Computed values

HSE06 gives interstitial H in amorphous In-Ga-Zn-O with an In:Ga:Zn atomic ratio of 2:1:2 (averaged over 4 sites, each with 2 Zn neighbours) (remark: a learned potential made the glass; not checked against measurements; in r2SCAN it would probably ionise first at some sites) a lowest single-hop barrier (charge -1, H moves among the metals) of 0.68 eV.
PBE0-D3(BJ)//ωB97X-D3(BJ) gives the product complex of the gas-phase silylation IrCp(CO)2 + SiH4 → Ir(SiH3)(CO)2 + CpH (multiplicity = 1) (remark: not checked against measurements) an enthalpy at 298 K relative to the separated reactants of -39.0 kJ/mol.